Computed values

[DFT-LDA] Nb2CoIrSi2 (P-4m2), 1 + 1 superlattice: formation energy = -0.71 eV/atom
[PET-OMAD-S (machine-learned potential)] MgCN2 (R-3m): formation energy = -0.69 eV/atom [experiment: formation enthalpy -60.3 kcal/mol (298 K)]
[HSE] Cr3Ge (P63/mmc): formation energy = 0.78 eV/atom
[RPA@r2SCAN] chromium dioxide (R3m): formation energy = -1.70 eV/atom [experiment: CrO2 (P42/mnm): formation enthalpy -598 kJ/mol (298 K)]
[PET-OMat-S (machine-learned potential)] Sc4RuCo (I422): formation energy = -0.34 eV/atom
[mBEEF] Fe3N (P6322) (remark: doubtful: it includes the strain energy of another functional's geometry): formation energy = 0.02 eV/atom
[r²SCAN] L12 TiZn3 (Pm-3m): formation energy = -0.22 eV/atom
[WC] Ti3Sn (Cmcm) (remark: doubtful: it includes the strain energy of another functional's geometry): formation energy = -0.34 eV/atom
[r²SCAN] Ti4PdCu (Cmmm): formation energy = -0.29 eV/atom
[r²SCAN] Ir2SnGe (P-3m1), 2 + 2 superlattice: formation energy = -0.23 eV/atom
[r2SCAN+D3(BJ)] Ag2AlGaO4 (R-3m), 2 + 2 superlattice: formation energy = -1.82 eV/atom
[OFR2] Sc2Zr3Ti3P4 (Pmm2), 1 + 1 superlattice (remark: doubtful: it includes the strain energy of another functional's geometry): formation energy = -1.08 eV/atom
[HSE] ordered Cr3Sn0.5Ge0.5 (P-6m2), 1 + 1 superlattice: formation energy = 0.93 eV/atom
[HSE] Sc4Hf2TlIn (P4/mmm), 3 + 3 superlattice: formation energy = -0.22 eV/atom
[r²SCAN] Ag2AsPSe2 (Pmn21), 2 + 2 superlattice: formation energy = -0.08 eV/atom
[GGA-PBEsol] Zr4FeCo (I422): formation energy = -0.24 eV/atom
[r²SCAN] HfRh2AsP (P3m1), 1 + 1 superlattice: formation energy = -0.88 eV/atom
[HSE] Rh3Pt (I4/mmm) (remark: doubtful: it includes the strain energy of another functional's geometry): formation energy = -0.01 eV/atom
[GGA-PBEsol] ScInSe2 (R3m): formation energy = -1.17 eV/atom
[r²SCAN] Ti2CO (P4/mmm): formation energy = -1.91 eV/atom
[GGA-PBEsol] CsKCAs2 (Cm), 1 + 1 superlattice: formation energy = 0.06 eV/atom
[GAM] SrZnIn2Pb (I4mm) (remark: doubtful: it includes the strain energy of another functional's geometry): formation energy = 0.12 eV/atom
[GGA-PBEsol] Mn2Pd4SiGe (Amm2), 1 + 1 superlattice: formation energy = -0.39 eV/atom
[GGA-PBEsol] YSiGe (P6/mmm), 3 + 3 superlattice: formation energy = -0.56 eV/atom
[WC] HfZr3Ti3In (P3m1), 2 + 2 superlattice (remark: doubtful: it includes the strain energy of another functional's geometry): formation energy = -0.02 eV/atom
[SevenNet-l3i5 (machine-learned potential)] LuNiAl2 (Cmcm): formation energy = -0.67 eV/atom
[GGA-PBEsol] ordered Cd0.5Hg0.5P2 (F222): formation energy = -0.04 eV/atom
[HSE] ScIr2Ge (I4/mmm) (remark: doubtful: it includes the strain energy of another functional's geometry): formation energy = -0.85 eV/atom
[MS2] cubic vanadium carbide: formation energy = -0.41 eV/atom [experiment: formation enthalpy -24.35 kcal/mol (298 K, sample of questionable purity and stoichiometry, combustion calorimetry)]
[r²SCAN] Rb2Cu2SSe (Amm2): formation energy = -0.86 eV/atom
[TM] ordered Ta0.5Nb0.5Co2 (Pmma), 2 + 2 superlattice: formation energy = -0.18 eV/atom
[PET-OMAD-S (machine-learned potential)] Ti2HfTaC2N2 (C2/m), 2 + 2 superlattice: formation energy = -1.37 eV/atom